DFT results

Task: estimate the DFT-PBEsol result for a TiMnGa₂(110) slab in Pmmm, orthorhombic (8.8 Å thick layer).
Answer: γ_surf 1.5 J/m^2